Calculated properties

| compound | case | method | remark | result |
|---|---|---|---|---|
| a-SiO2 surface at a coverage of 4.1 OH/nm² | band of the antisymmetric Si-O stretch of O bonded to two Si (one mode per cell) at the reacting site after the step O-H* + SiPh(OMe)3 → O-SiPh(OMe)2* + MeOH, cell covering 1.5 square nanometres | PBEsol | not checked against measurements; one small patch, and a learned potential made the glass; the product may have lower forms | IR intensity per cell from the dynamic dipole normal to the surface 280 km/mol |
| an extra Co atom in borosilicate glass with four B to 15 Si | charge 0, mean over cells | r2SCAN | the glass is a bond-switching model | Bader charge of Co in the initial state of the migration 0.72 e; total magnetic moment in the initial state of migration 2 Bohr magnetons; NN distance of Co (initial state, IS, of the migration path) 1.79 angstrom; deformation energy of the glass, initial site of the hop 5.91 eV |
| aqueous reaction with reactants SiH(NH2)3 and H2O2 and products Si(OH)(NH2)3 and H2O | undissociated solutes at 1 mol L⁻¹ in pure water, no explicit solvent molecules | LC-ωPBE-D3(BJ)/SMD//B3LYP-D4 | checked against only a few measurements | free-energy change ΔG from reactants to products at 25 °C -447.8 kJ/mol |
| corundum (Al2O3) | chlorine–chlorine defect pair (Cl_{O}–Cl_{O}), defect charge of 0 | r2SCAN | leaves out electrons in basins with no nucleus | net Bader charge of one oxygen atom located 4.1 Å from the centre of the defect -1.70 e; net Bader charge of one oxygen atom located 5.0 Å from the centre of the defect -1.67 e |
| interstitial F at the coherent interface of C54 TiSi2(001) with O-terminated α-quartz SiO2(0001) | one solute atom per 0.59 nm², matched at 1:1 surface cells, rotated by 0.1°, SiO2 strained by -2.9% and -3.4%, with a the shortest axis and c the longest | PBEsol | not checked against measurements; an idealized interface, with no sites tried inside the SiO2 | most negative segregation energy from an interstitial site in bulk TiSi2 (negative if segregation is favoured) -3.73 eV |
| H2O on the unhydroxylated, clean rutile GeO2(110) slab | 0.93 intact molecules per nm² | HSE06-D3//r²SCAN+rVV10 | depends on the slab's thickness | adsorption energy E_ads (negative = exothermic) -1.34 eV |
| gas-phase reaction Al(CH3)3 + cyclo[CH2SiH2CH2SiH2] → Al(CH2SiH2CH2SiH2CH3)(CH3)2 | second reactant: a molecular model of a carbosilane ring of two Si; surface modeled: a low-k organosilicate | transition-state theory with Eckart tunneling on CCSD(T)//ωB97X-D3(BJ) | not checked against measurements | base-10 logarithm of the limiting high-pressure rate constant k∞ in cm³ molecule⁻¹ s⁻¹ at 100 °C -29.6; base-10 logarithm of the limiting high-pressure rate constant k∞ in cm³ molecule⁻¹ s⁻¹ at 200 °C -26.5; base-10 logarithm of the limiting high-pressure rate constant k∞ in cm³ molecule⁻¹ s⁻¹ at 300 °C -24.5; base-10 logarithm of the limiting high-pressure rate constant k∞ in cm³ molecule⁻¹ s⁻¹ at 400 °C -23.0 |
| substitutional I at a site 4.6 Å below the Nb(110) surface | - | rev-vdW-DF2 | this method missed its lab check on pure metals | reaction energy for substituting I for Nb, consuming HI(g) and yielding ½ H2(g) and Nb(s) 0.85 eV |